DFT results

## a-W-B-Ti (40 at.% B and 10 at.% Ti, balance W)
r2SCAN results
remark: a learned potential made the glass
harmonic lattice specific heat CV at 500 K: 0.224 J g⁻¹ K⁻¹
harmonic lattice specific heat CV at 600 K: 0.231 J g⁻¹ K⁻¹